DFT results

In3Ga3N2As4 in No. 8, oxygen substituting for nitrogen, 1 in 6 by LDA (remark: doubtful: it includes the strain energy of another functional's geometry) -> substitution energy -1.8 eV